Simulation summary

At the HSE06 level, Tl on Ga's site in amorphous InGaZnO4 (remark: this method failed its lab check; a learned potential made the glass) shows a σ of ε(+1/0) − E$_{VBM}$ over sites of 0.23 eV.

At the HSE06 level, the point defect Cu$_\text{i}$ in Hf$_{33.33}$O$_{66.67}$ glass (remark: this method failed its lab check; a learned potential made the glass) shows a σ of ε(+3/+2) − E$_{VBM}$ over sites of 0.32 eV, a σ of ε(+2/+1) − E$_{VBM}$ over sites of 0.31 eV, a σ of ε(+1/0) − E$_{VBM}$ over sites of 0.32 eV, a σ of ε(0/-1) − E$_{VBM}$ over sites of 0.13 eV and a σ of ε(+1/-1) − E$_{VBM}$ over sites of 0.16 eV.

According to HSE06, the point defect I$_\text{O}$ in Ga$_{40}$O$_{60}$ glass (remark: this method failed its lab check; a learned potential made the glass; often metastable; the carrier often lies away from the defect) has a σ of ε(+1/-1) − E$_{VBM}$ over sites of 0.26 eV.

According to HSE06, interstitial Ti in amorphous LaAlO3 (remark: this method failed its lab check; a learned potential made the glass) has a σ of ε(+3/0) − E$_{VBM}$ over sites of 0.09 eV.